First-principles data

Compound; Space group; Case; Theory; Remark; Result
Mn2AuGe; P4/mmm, tetragonal; -; WC; doubtful: the result may owe much to the strain of another method's geometry; "density of states within about 0.2 eV of the Fermi level 1.068 states/eV per atom; mean Fermi velocity 2.577 10⁵ m/s; spin polarisation near the Fermi level -41.73 %; largest spin moment on one atom 3.550 μB"
CsNaMoCl6; P312, trigonal; (0001)-plane biaxial strain: +1.2%; r2SCAN; -; lowest optical phonon at the zone centre (negative if imaginary) 19.36 cm⁻¹
Be2Cd2S3Te; R3m, rhombohedral; -; PBEsol; -; volume 21 Å³ per atom
BaIr2B2; Fddd, orthorhombic; -; PBEsol; -; resistivity at 300 K 34 μΩ cm